DFT results

Task: estimate the RPBE result for the hcp Ru(0001) / Pd3Si-terminated Fe2P-type Pd2Si(0001) junction (listed from the bottom up, matched at 16:3 surface cells, strained by up to 1.8%, each crystal's close-packed rows turned from the last one's by 21°) (remark: the same calculation in r2SCAN missed its lab check; an idealized interface).
Answer: work of adhesion (between the lower Ru and the upper Pd2Si) 2.58 J/m²

Task: estimate the RPBE result for fcc-Cu(111)/rs-TiN(111)/fcc-Cu(111) with an N-terminated, 7-atomic-layer TiN film (listed from the bottom up, matched at 13:9:13 surface cells, strained by up to 1%, each crystal's close-packed rows turned from the last one's by 14° then 14°, the two leads twinned) (remark: the same calculation in r2SCAN missed its lab check; an idealized interface).
Answer: work of adhesion (between the TiN and the upper Cu) 0.94 J/m²

Task: estimate the RPBE result for the C2/m CuAl(010) / 4 atomic planes of hcp Ru(0001) / C2/m CuAl(010) junction (listed from the bottom up, matched at 1:11:1 surface cells, strained by up to 3.5%, each crystal's close-packed rows turned from the last one's by 5° then 5°) (remark: the same calculation in r2SCAN missed its lab check; an idealized interface).
Answer: work of adhesion (between the Ru and the upper CuAl) 3.37 J/m²

Task: estimate the DFT-PBEsol result for the fcc Ir(111)/hcp Ru(0001)/fcc Ir(111) heterostructure with an Ru thickness of 4 atomic planes (listed from the bottom up, strained by up to 0.4%, close-packed rows parallel, the two leads aligned) (remark: the same calculation in r2SCAN missed its lab check; an idealized interface).
Answer: work of adhesion (between the Ru and the upper Ir) 5.84 J/m²